First-principles data

BaYPd₂As₂ in P3̄m1 | r²SCAN | bulk modulus: 84 GPa
HfTi₂TaN₄ in P2/m | r²SCAN | permittivity at 633 nm (ε1): -15 | permittivity at 633 nm (ε2): 3.6
CsLiUSe₃ in Cmcm | r2SCAN+rVV10 shifted to the HSE06 gap | refractive index at 589 nm (along a): 2.40 | refractive index at 589 nm (along b): 2.15 | refractive index at 589 nm (along c): 2.44
Ag₃Zn₆Ga₂ in C2/m | r²SCAN | energy of formation: 0.06 eV per atom
Sr₂ScGaS₅ in Cmc2₁ | r²SCAN | elastic constant (C44): 26.0 GPa | elastic constant (C55): 40.6 GPa | elastic constant (C66): 34.6 GPa
Bi₄I in C2/m | r2SCAN+rVV10 | elastic constant (C46): -3.1 GPa
Mg₄Pd₂PtAu in R3̄m | r²SCAN | unscreened plasma energy of free electrons: 7.43 eV | lowest plasmon: 14.52 eV | plasmonic quality −ε1/ε2 at 633 nm: 1.5 | sunlight absorbed by an opaque piece: 21 % | daylight through a 10 nm film: 42 % | width of hyperbolic range: 0.00 eV
CsRhF₄ in P1̄ | r²SCAN | shear modulus: 8.9 GPa | Young's modulus: 23.5 GPa | Poisson ratio: 0.32 | density: 4.71 g/cm³ | hydrostatic bulk modulus: 20.1 GPa | universal anisotropy index: 2.4
SrGeTeO6 in P-31c | r²SCAN | distance to the next valence band: 0.00 eV
Ba₃MoO₆ in R3̄ | r²SCAN | electron density of states mass: 3.1 m_e | effective density of conduction states at 300 K: 1.3e+20 per cm³ | distance to the next conduction band: 0.11 eV | hole mass: 8.4 m_e | hole density of states mass: 15 m_e | effective density of valence states at 300 K: 1.5e+21 per cm³
Ba₂Sr in P3̄m1 | r²SCAN (remark: metallic, and in good metals electrons carry most of the heat) | bulk over shear modulus: 1.45 | longitudinal sound speed: 2.36 km/s | transverse sound speed: 1.41 km/s | mean sound speed: 1.56 km/s | Debye temperature: 117 K | minimum lattice thermal conductivity: 0.18 W/(m K)
CsNpVCl₆ in P312 | r2SCAN+U | site moments (Np): 3.71 μB | site moments (V): 2.52 μB